With BEEF-vdW on rescaled rev-vdW-DF2 geometries, we obtain for a single P_Rh defect on a site 0.7 Å under the stepped (211) surface of Rh (remark: the same calculation in rev-vdW-DF2 missed its lab check on pure metals) an E_subst for P replacing Rh, with μ(P) = E(PH3, gas) − (3/2)E(H2, gas) and μ(Rh) = E(solid Rh) per atom of -1.73 eV and an energy of segregation from the corresponding site 4.5 Å deep to this site (negative if favorable) of -1.49 eV.
Calculations on B in place of one W atom 5.1 Å below the Si-terminated tetragonal WSi2(112) surface (B relaxes off the site) with RPBE on rescaled rev-vdW-DF2 geometries (remark: the same calculation in rev-vdW-DF2 missed its lab check on pure metals) yield an E_subst for B replacing W, with μ(B) = E(BH3, gas) − (3/2)E(H2, gas) and μ(W) = E(solid W) per atom of 3.59 eV.
Calculations on tantalum substituting for a single nickel atom 0.7 Å beneath the nickel-terminated (100) surface of delta-Ni2Si (axis convention b < a < c) with r²SCAN+rVV10 on rescaled rev-vdW-DF2 geometries (remark: the same calculation in rev-vdW-DF2 missed its lab check on pure metals; the clean slab may be magnetic; a host atom moved far off its site) yield a Ta_Ni defect formation energy (μ_Ta from solid Ta, μ_Ni from ferromagnetic bulk Ni) of 1.46 eV.
Calculations on Ru in place of one Mo atom 3.0 Å below the Mo(100) surface with RPBE on rescaled rev-vdW-DF2 geometries (remark: the same calculation in rev-vdW-DF2 missed its lab check on pure metals) yield a substitutional formation energy E_form (Ru supplied by solid ruthenium, Mo removed to solid molybdenum) of 0.57 eV and an energy of segregation from the corresponding site 4.6 Å deep to this site (negative if favorable) of 0.18 eV.
Calculations on Cl_Mo defect at a depth of 4.6 Å in Mo/Si-terminated tetragonal MoSi2(110) (chlorine relaxes away from the ideal site) with rev-vdW-DF2 (remark: this method missed its lab check on pure metals) yield a reaction energy for substituting Cl for Mo, consuming HCl(g) and yielding ½ H2(g) and Mo(s) of 6.56 eV.
Calculations on substitutional In at a top-layer Si site of the Si-terminated CoSi2(111) surface with rev-vdW-DF2 (remark: this method missed its lab check on pure metals; the thin clean slab is slightly more stable with its upper planes slid) yield an E_subst for In replacing Si, with μ(In) = E(InH3, gas) − (3/2)E(H2, gas) and μ(Si) = E(solid Si) per atom of -1.78 eV and an energy of segregation from the corresponding site 6.1 Å deep to this site (negative if favorable) of -1.64 eV.
With r²SCAN+rVV10 on rescaled rev-vdW-DF2 geometries, we obtain for B in place of one Ni atom 0.2 Å below the Al/Ni-terminated NiAl(110) surface (remark: the same calculation in rev-vdW-DF2 missed its lab check on pure metals) an energy to replace one nickel atom with boron, referred to gaseous BH3 less 3/2 H2 and to ferromagnetic solid nickel of 1.18 eV and an energy of segregation from the corresponding site 4.2 Å deep to this site (negative if favorable) of -0.63 eV.
With r²SCAN+rVV10 on rescaled rev-vdW-DF2 geometries, we obtain for a single Zn_Ru defect on a site 2.3 Å under the stepped (10-15) surface of Ru (remark: the same calculation in rev-vdW-DF2 missed its lab check on pure metals) a substitutional formation energy E_form (Zn supplied by solid zinc, Ru removed to solid ruthenium) of 0.15 eV and an energy of segregation from the corresponding site 3.9 Å deep to this site (negative if favorable) of -0.19 eV.
Calculations on a single W_Si defect 5.6 Å beneath the Si-terminated ZrSi2(021) surface (axes c < a < b, W relaxes off the site) with rev-vdW-DF2 (remark: this method missed its lab check on pure metals) yield a substitutional formation energy E_form (W supplied by solid tungsten, Si removed to solid silicon) of 2.54 eV.
Calculations on Si-doped Cu(100) (one substitutional dopant, site 5.4 Å below the surface) with BEEF-vdW on rescaled rev-vdW-DF2 geometries (remark: the same calculation in rev-vdW-DF2 missed its lab check on pure metals) yield a substitutional formation energy E_form (Si supplied by solid silicon, Cu removed to solid copper) of -0.20 eV.
Calculations on substitutional Cu at the Ni site 0.7 Å below the Si-terminated NiSi2(111) surface with r²SCAN+rVV10 on rescaled rev-vdW-DF2 geometries (remark: the same calculation in rev-vdW-DF2 missed its lab check on pure metals) yield a Cu_Ni defect formation energy (μ_Cu from solid Cu, μ_Ni from ferromagnetic bulk Ni) of 1.63 eV and an energy of segregation from the corresponding site 3.8 Å deep to this site (negative if favorable) of -0.43 eV.
With RPBE on rescaled rev-vdW-DF2 geometries, we obtain for As in place of one Ni atom 4.0 Å below the ferromagnetic Ni(111) surface (remark: the same calculation in rev-vdW-DF2 missed its lab check on pure metals) an energy to replace one nickel atom with arsenic, referred to gaseous AsH3 less 3/2 H2 and to ferromagnetic solid nickel of -0.74 eV.